Calculated properties

crystal, space group, case, functional, remark, result
"RuCpEt(CO)2 adsorbed on hydroxylated monoclinic ZrO2(-111), with 4.5 bridging OH per nm²", -, "adsorbed without dissociation, 0.75/nm²", ωB97M-V//r2SCAN+rVV10, not checked against measurements, ΔE_ads (negative means binding) -1.00 eV
"P42/nmc tetragonal Hf0.5Zr0.5O2, La on 6.25% of cation sites, compensating O vacancies on 1.56% of O sites", -, "lattice-matched to the polar phase's (001) plane under -2% biaxial strain, own minimum-energy orientation, cation disorder from a single Hf15Zr15La2O63 SQS", r2SCAN, not checked against measurements, average ion-clamped dielectric constant ε∞ 4.89
the gas-phase dissociative ionization e⁻ + InMe2Br → InMe2 + Br⁺ + 2 e⁻, -, -, r2SCAN-D4//ωB97X-D3(BJ), not checked against measurements, thermodynamic threshold energy at 0 K 15.61 eV
fully Cl-covered Si(111) (one terminal Cl per top Si), -, "surface Cl atom (bonded to Al of the adsorbate; 3.0 Å above the adsorbate-free surface's top heavy atom) beside reacted AlMe3 (split into C2H6AlCl (with Cl from the slab, with no bond to the surface) and CH3 (on Si)), surface coverage 0.87 nm⁻²", r2SCAN+rVV10, other products may be lower, d(Cl–Al_ads) 2.12 Å
W(110) with one W atom 2.2 Å below the surface replaced by Ti, -, -, rev-vdW-DF2, this method missed its lab check on pure metals, "E_sub (Ti replacing W, solid Ti and W as references) -0.87 eV; impurity segregation energy, E(this site) − E(same site type 4.4 Å deep) 0.00 eV"
regular Si-Si bond near the interface of SiO2 on relaxed Si0.25Ge0.75(001), -, "0.7 Å into the Si0.25Ge0.75 from interface 2, total charge 0, reaction: Si-Si + H2 → Si-H + H-Si", RPBE, one path at one site in one model; a route with other bond changes is lower; not checked against measurements, transition-state energy relative to the isolated neutral site and gas-phase H2 3.27 eV
gaseous ReOCl⁺, -, cation of: chlorooxorhenium, ωB97M-V//ωB97X-D3(BJ), -, lowest-energy spin multiplicity 4
(101) surface of α-cristobalite SiO2 with 4.9 fluorine atoms per square nanometer, -, "etch step (*O)3SiF + COF2(g) → (*O)2SiF2 + *OCOF (COF2 breaking the Si-O back bond), simulation cell of 1.63 nm²", r2SCAN+rVV10, -, "energy of the highest occupied state of the initial slab, referenced to vacuum -9.39 eV; E_LUMO (slab, before reaction, vs. vacuum) -2.32 eV; Δμz per cell (TS − initial surface, z pointing out of the surface) 0.05 e Å"
the reaction SiN(CH3)2* + H* → HN(CH3)2* + Si* on Ni/Si-terminated NiSi(111), -, -, rev-vdW-DF2, not checked against measurements, ΔrE for separately adsorbed species -0.02 eV
antiferrodistortive strontium titanate, -, "titanium–oxygen divacancy, charge -2, on the O site with 2 Ti at 1.96 Å and 4 Sr at 2.67 to 2.85 Å, atom: Sr with 12 O at 2.64 to 3.15 Å, 3.1 Å from the defect", r2SCAN, -, ground-state partial charge on strontium from Bader analysis 1.62 e; shift in the QTAIM atomic charge of Sr from its value in the defect-free crystal -0.01 e
Ir(MeCp)(chd) adsorbed on Ir(111) precovered with 3.7 NH per nm², -, "1.61 nm² cell, chd: 1,3-cyclohexadiene", optB88-vdW//rev-vdW-DF2, the same calculation in rev-vdW-DF2 missed its lab check on clean surfaces; the search may have missed a lower arrangement of the layer, binding energy to the surface (negative if bound) -1.13 eV
reaction Al(EtCp)(CH3)* → Al(EtCp)* + CH3* on Al-terminated RuAl(100), -, -, RPBE//rev-vdW-DF2, this method puts whole depositions too far uphill, ΔrE for separately adsorbed species -0.01 eV
CH2NH2 adsorbed on the N/Ti-terminated TiN(100) surface, -, -, RPBE//rev-vdW-DF2, the same calculation in rev-vdW-DF2 missed its lab check, E_f [CH4(g)/NH3(g)/H2(g) reference] 1.65 eV
gallium nitride, -, "pair made of interstitial N and interstitial N, ground-state structure at each charge state q", HSE06, not checked against measurements, "P_min (q = 0), lowest principal value of the elastic dipole tensor Pij (P > 0 for expansion) 15.3 eV; intermediate eigenvalue of the elastic dipole tensor in charge state 0 (positive for lattice expansion) 23.6 eV; P1 in the 0 charge state (elastic dipole principal values ordered P1 ≥ P2 ≥ P3, positive for dilatation of the crystal) 33.1 eV"
ordered PtCd0.5Zn0.5, P4/mmm, -, r2SCAN + Boltzmann transport with electron-phonon scattering, this method missed its lab check on Hall coefficients for a constant mean free path, "ordinary Hall effect (OHE) coefficient in a weak a-axis magnetic field at 295 K (negative for electrons) 0.074 ×10⁻¹⁰ m³/C; 295 K low-field ordinary Hall coefficient (B along c, electrons negative, holes positive) 1.54 ×10⁻¹⁰ m³/C; ordinary ⟨RH⟩ (295 K, B → 0, orientation average) 0.563 ×10⁻¹⁰ m³/C; phonon-limited Hall mobility at 295 K from direction-averaged transport coefficients 17 cm²/Vs"
NH3 substituting for S in freestanding monolayer 2H-MoS2, -, -, HSE06, the same atoms are lower as another defect; not checked against measurements, "formation energy when neutral (from N2 gas, H2 gas and α-S) 1.82 eV"
anatase TiO2 with 1 Mg for Ti and 2 Sb for Ti in 8 formula units, -, "lowest arrangement found, stress-free, space group P2", r2SCAN+rVV10, not checked against measurements, length of the shortest cell axis 3.820 Å; median cell edge length 3.820 Å; lattice constant along the longest crystallographic axis 9.747 Å; V/Z 35.56 Å^3; Δr_max from ideal atomic positions 0.12 Å
an isolated pair of neutral Ni and Pt atoms, -, "lowest electronic state found, classical scattering by the repulsive part of the potential, by centre-of-mass energy", scalar-relativistic PBE0, not checked against measurements, transport cross-section σtr at E = 100 eV 4.26 Å²; transport cross-section σtr at E = 300 eV 2.77 Å²; transport cross-section σtr at E = 1000 eV 1.61 Å²; transport cross-section σtr at E = 3000 eV 0.909 Å²
amorphous Ga-Zn-O with Ga:Zn = 1:5, -, "Zn atom (bonded to 5 O at 1.95 to 2.30 Å), pristine structure from quench run 2", r2SCAN with semicore states, such values missed their lab check; a learned potential made the glass, electric quadrupole interaction constant C_Q(⁶⁷Zn) 16.7 MHz
atomic N adsorbed on Ru(0001) precovered with 5.9 NH per nm², -, 1.02 nm² cell, RPBE//rev-vdW-DF2, the same calculation in rev-vdW-DF2 missed its lab check on clean surfaces, formation energy w.r.t. NH3(g) + H2(g) 0.46 eV; adsorption energy penalty vs. the clean surface (positive = weaker binding) 0.40 eV
Cu(111) with 1.1 Cl per nm² on its terrace, -, "etch step *CuCl + *Cl → CuCl2(g) (the Cu is an adatom, and takes Cl from the terrace), 0.88 nm² cell", transition-state theory on rev-vdW-DF2//r2SCAN+rVV10, not checked against measurements; a higher saddle may lie on the way; the products lie above the transition state; the saddle may be that of another motion, lg(k/s⁻¹) for passage over the barrier at 25 °C 9.4; lg(k/s⁻¹) for passage over the barrier at 250 °C 10.8; lg(k/s⁻¹) for passage over the barrier at 600 °C 11.5
β-Si3N4(0001) with 6.0 OH/nm² and 6.0 NH/nm², -, "reaction O-H* + HfCp(NMe2)3 → O-Hf(NMe2)3* + CpH (HfCp(NMe2)3 = (cyclopentadienyl)tris(dimethylamido)hafnium), A = 1.50 nm² per cell", HSE06-D3(BJ)//r2SCAN+rVV10, not checked against measurements; the gaseous product is hardly bound there; the slab has a lower form, "reaction energy with the products still adsorbed, referenced to the separated reactants -0.18 eV"
amorphous In-Ga-Zn oxide (In:Ga:Zn = 1:2:1), -, "O atom (bonded to 2 In and 1 Ga; 2.71 Å from the defect) at an O vacancy holding one H (charge -1; as H on metal; the missing O was bonded to 1 In, 1 Ga and 1 Zn; nearest metals In at 2.0 Å, Zn at 2.1 Å, Ga at 2.6 Å, Ga at 3.2 Å and Zn at 3.5 Å)", HSE06 on r2SCAN geometries, "such values missed their lab check; a learned potential made the glass; metals trap two of the electrons, and in HSE06 such forms are almost never as stable as charge +1; includes a lasting rearrangement of the glass", ¹⁷O NMR quadrupolar coupling parameter C_Q 5.26 MHz
molybdenum interstitial in amorphous TaN, -, "initially placed in the largest voids and relaxed, averaged over sites", RPBE on r2SCAN geometries, not checked against measurements; a learned potential made the glass; the glass settled further at some sites, solution energy referenced to bulk Mo 0.99 eV